Task: estimate the r²SCAN+rVV10 result for Cu(111) on Nb2O5(111) (B-type pentoxide structure) (remark: this method failed a lab check: a work of adhesion's change between two substrates).
Answer: work of separation 0.90 J/m², work of adhesion (at most twice the metal's surface energy) 0.90 J/m² and contact angle 121 degrees

Task: estimate the r²SCAN+rVV10 result for NbRu(101) [P4/mmm]/ScNiBi(110) [F$\bar{4}$3m] (remark: this method failed a lab check: work of separation).
Answer: work of separation 3.25 J/m²

Q: What does r²SCAN+rVV10 give for R-3c LaAlO3(10-14) on Pnnm InS(100)?
A: The work of separation is 0.57 J/m², the shortest distance across is 2.12 Å and the interface dipole is -1.40 eV.

Task: estimate the r²SCAN+rVV10 result for Ba$_{3}$Nb$_{2}$O$_{8}$(0001) [R$\bar{3}$m]/InGaN$_{2}$(100) [Pmc2$_{1}$] [wurtzite (11-20)].
Answer: work of separation 0.77 J/m², shortest distance across 2.21 Å and interface dipole -2.44 eV

Q: What does r²SCAN+rVV10 give for P6/mmm NbB2(0001) on P63/mmc Ti2AlC(0001)?
A: The work of separation is 7.93 J/m², the shortest distance across is 2.36 Å and the contact potential is 1.65 eV.

Q: What does r²SCAN+rVV10 give for Zr$_{5}$Al$_{3}$C(10$\bar{1}$1) [P6$_{3}$/mcm]/ZnTe(110) [F$\bar{4}$3m] (remark: this method failed a lab check: work of separation)?
A: The work of separation is 1.78 J/m².

Task: estimate the r²SCAN+rVV10 result for NiTiO$_{3}$(10$\bar{1}$1) [R$\bar{3}$]/Zr$_{3}$GeO$_{8}$(001) [I$\bar{4}$2m].
Answer: work of separation 1.59 J/m², shortest distance across 1.96 Å and interface dipole -0.31 eV

Q: What does r²SCAN+rVV10 give for the β-gallia-structured Ga$_{2}$O$_{3}$(100)–CuZn(110) interface (remark: this method failed a lab check: a work of adhesion's change between two substrates)?
A: The work of separation is 0.68 J/m², the work of adhesion (at most twice the metal's surface energy) is 0.68 J/m² and the contact angle is 126 degrees.

Q: What does r²SCAN+rVV10 give for Pnma TiB(001) on P4/nmm AcOBr(001) (remark: this method failed a lab check: work of separation)?
A: The work of separation is 0.70 J/m².

Task: estimate the r²SCAN+rVV10 result for Pnnm CrB4(100) on P63/mcm Sc5Si3(10-10).
Answer: work of separation 4.96 J/m², shortest distance across 2.35 Å and contact potential 0.57 eV

Q: What does r²SCAN+rVV10 give for I222 Ag2BaSnS4(001) on F-43m BAs(110)?
A: The work of separation is 0.80 J/m², the shortest distance across is 1.89 Å and the interface dipole is -0.42 eV.

Task: estimate the r²SCAN+rVV10 result for BaMg$_{2}$As$_{2}$(0001) [P$\bar{3}$m1]/LaYO$_{3}$(110) [Pnma].
Answer: work of separation 1.30 J/m², shortest distance across 1.93 Å and interface dipole 1.53 eV

Task: estimate the r²SCAN+rVV10 result for P(010) [Cmce]/La$_{2}$SiO$_{5}$(010) [P2$_{1}$/c].
Answer: work of separation 0.40 J/m², shortest distance across 1.80 Å and interface dipole 0.72 eV

Q: What does r²SCAN+rVV10 give for Fddd TiGe2(010) on Fddd RuAl2(111) (remark: this method failed a lab check: work of separation)?
A: The work of separation is 2.35 J/m².

Task: estimate the r²SCAN+rVV10 result for CuGaSe$_{2}$(110) [I$\bar{4}$2d]/AlGaAs$_{2}$(100) [P$\bar{4}$m2] [zincblende (110)].
Answer: work of separation 1.54 J/m², shortest distance across 2.35 Å and interface dipole 0.05 eV

Task: estimate the r²SCAN+rVV10 result for AlAs(100) [F$\bar{4}$3m]/CdSe(110) [F$\bar{4}$3m].
Answer: work of separation 1.10 J/m², shortest distance across 2.43 Å and interface dipole 0.80 eV

Q: What does r²SCAN+rVV10 give for P21/m ZrSe3(001) on R-3m CaUO4(11-20)?
A: The work of separation is 0.44 J/m², the shortest distance across is 3.16 Å and the interface dipole is -0.14 eV.

Task: estimate the r²SCAN+rVV10 result for La$_{2}$O$_{3}$(0001) [P$\bar{3}$m1]/WSe$_{2}$(0001) [P6$_{3}$/mmc].
Answer: work of separation 0.35 J/m², shortest distance across 3.13 Å and interface dipole 0.01 eV

Q: What does r²SCAN+rVV10 give for Mg$_{2}$Ge(110) [Fm$\bar{3}$m]/SnO$_{2}$(110) [P4$_{2}$/mnm]?
A: The work of separation is 1.59 J/m², the shortest distance across is 1.99 Å and the interface dipole is -1.50 eV.

Task: estimate the r²SCAN+rVV10 result for Si$_{2}$N$_{2}$O(110) [Cmc2$_{1}$]/SrMg$_{2}$N$_{2}$(10$\bar{1}$1) [P$\bar{3}$m1].
Answer: work of separation 2.09 J/m², shortest distance across 1.75 Å and interface dipole 3.43 eV

Q: What does r²SCAN+rVV10 give for CoSi(100) [P2$_{1}$3]/NbP(101) [I4$_{1}$md]?
A: The work of separation is 3.19 J/m², the shortest distance across is 2.09 Å and the contact potential is 0.10 eV.

Q: What does r²SCAN+rVV10 give for Hf$_{3}$Te$_{2}$(001) [I4/mmm]/BaF$_{2}$(111) [Fm$\bar{3}$m] (remark: this method failed a lab check: work of separation)?
A: The work of separation is 0.29 J/m².

Q: What does r²SCAN+rVV10 give for TaN(10$\bar{1}$0) [P$\bar{6}$m2]/LaCuOS(001) [P4/nmm] (remark: this method failed a lab check: work of separation)?
A: The work of separation is 1.31 J/m².

Task: estimate the r²SCAN+rVV10 result for Cs$_{2}$TeCl$_{6}$(110) [Fm$\bar{3}$m]/Sc$_{2}$Se$_{3}$(001) [Fddd].
Answer: work of separation 0.34 J/m², shortest distance across 2.71 Å and interface dipole -1.02 eV